We ran PET-OMAD-S (machine-learned potential) on MgZn4Te5 [I-4] and found that its C44 is 27.57 GPa, its ν (Hill average) is 0.306, its longitudinal acoustic velocity (polycrystalline average) is 3.707 km s⁻¹, its polycrystalline shear wave velocity is 1.960 km s⁻¹ and its Debye temperature Θ_D from the average sound velocity is 212.2 K.
When NaGaSi [P63/mmc] is calculated with PET-MAD-S 1.6 (machine-learned potential), the C44 is 13.33 GPa, the ν (Hill average) is 0.219, the longitudinal acoustic velocity (polycrystalline average) is 5.117 km s⁻¹, the polycrystalline shear wave velocity is 3.070 km s⁻¹ and the Debye temperature Θ_D from the average sound velocity is 359.8 K.
When BeAg2PbSe4 [I-4] is calculated with PET-OMat-S (machine-learned potential), the C44 is 21.35 GPa, the ν (Hill average) is 0.352, the longitudinal acoustic velocity (polycrystalline average) is 3.382 km s⁻¹, the polycrystalline shear wave velocity is 1.617 km s⁻¹ and the Debye temperature Θ_D from the average sound velocity is 183.1 K.
When KYIn2Cl6 [R3] is calculated with PET-OMAD-S (machine-learned potential), the C44 is 7.34 GPa, the ν (Hill average) is 0.380, the longitudinal acoustic velocity (polycrystalline average) is 2.694 km s⁻¹, the polycrystalline shear wave velocity is 1.184 km s⁻¹ and the Debye temperature Θ_D from the average sound velocity is 125.1 K.